Simulation summary

r2SCAN gives a Mo substitutional on Zr in C15 ZrCr2 (1 out of 8) (remark: doubtful: the average over energy may be far from the value at the Fermi level itself, and can even change the other way) a density of states within about 0.4 eV of the Fermi level of 0.708 states/eV per atom. SCAN+rVV10 predicts that an Au substitutional on Pd (14-fold site) in trigonal Mg2Pd4In3 (#164) (1 out of 16) has a density of states within about 0.4 eV of the Fermi level of 0.325 states/eV per atom. HSE06 predicts that neutral Ru on the Ir site (14-fold site) in tetragonal RuIr2NiAl4 (#99) (simulation box of 32 atoms) has a density of states within about 0.4 eV of the Fermi level of 0.171 states/eV per atom. r2SCAN gives a vanadium substitutional on Mo (next to 6 Ge and 4 Si) in monoclinic WMo2Ge3Si3 (#8) (1 out of 6) a density of states within about 0.4 eV of the Fermi level of 0.211 states/eV per atom.